With RPBE, we obtain for CuGaW2O8 [P2, No. 3] (strained +1.5% in shear between [001] and [010]) an energy relative to the unstrained cell of 0.484 meV/atom and a shear stress of 0.920 GPa.